Computed values

Crystal, Space group, System, Functional, Remark, Result
reaction IrCp(CO)2* → Ir(cyclo[CCHCHCHCH])(CO)2* + H* on Al/Ir-terminated IrAl(110), -, -, harmonic transition-state theory on rev-vdW-DF2, this method missed its lab check on barriers, "lg(k_fwd/s⁻¹) at 200 °C 6.7; lg(k_fwd/s⁻¹) at 300 °C 7.7; lg(k_fwd/s⁻¹) at 400 °C 8.4; log10 of the reverse rate constant in s⁻¹ at 300 °C, per site at unit coverages 3.2; log10 of the reactive sticking coefficient at 300 °C 0.0"
gaseous Ge(NMe2), -, name: (dimethylamido)germanium, ωB97M-V//ωB97X-D3(BJ), not checked against measurements, vertical ionization potential 6.47 eV; IP_ad 6.40 eV; EA_v 0.06 eV
scandium monogermanide, Cmcm, "r2SCAN structure, axes c < a < b", GGA-PBEsol, -, average Fermi velocity 4.74 ×10⁵ m/s
bare TiN(100), -, "surface N atom (bonded to 5 Ti, and to Mo of the adsorbate; 0.1 Å below the adsorbate-free surface's top heavy atom) beside intact adsorbed MoO2Cl2, coverage 0.86 per nm²", r²SCAN on r²SCAN+rVV10 geometries, -, ground-state Bader charge of N -1.72 e; q_Bader(N) with the core hole (hole charge included) -1.47 e
α-quartz silica, P3_221, "technetium replacing silicon, charge +2, spin 1/2, about C2 symmetry, nucleus: Si with 4 O at 1.60 to 1.64 Å, 4.39 Å from the atom with the most spin, mean of 2 alike", HSE06 hybrid DFT, -, site spin magnetisation (Voronoi-cell integration) 0.000 electrons
polar Pca2₁ Hf0.5Zr0.5O2 containing Cr on 6.25% of cation sites together with compensating O-site vacancies on 1.56% of O sites, -, "stress-free, one quasi-random Hf15Zr15Cr2O63 cell", r²SCAN+rVV10, not checked against measurements, a-axis length 5.242 Å; b-axis length 5.030 Å; unit-cell parameter c 5.048 Å
amorphous In-Zn-O (In:Zn = 1:1) containing one interstitial O2 molecule, -, "at a site beside a void where it rests at charge 0 as a triplet O2 molecule, with O bonded to In at 2.39 Å, and O bonded to In at 2.64 Å, Fermi level at the conduction band minimum, against O2 gas", HISS, "a learned potential made the glass; not checked against measurements, and a related check on crystals missed; without dispersion; one site in one model", E^f (q = 0) 1.69 eV; E^f (q = -1) 0.63 eV; E^f (q = -2) -0.20 eV
gaseous WI6⁻, -, "doublet, anion of: tungsten hexaiodide", ωB97X-D3(BJ), -, q_Hirshfeld(W) 0.24 e; least positive iodine partial atomic charge (Hirshfeld) -0.22 e; most positive iodine Hirshfeld atomic charge -0.20 e; Hirshfeld spin density on W 0.79; lowest Hirshfeld atomic spin density among the I atoms 0.03; max. Hirshfeld spin on any one I atom 0.05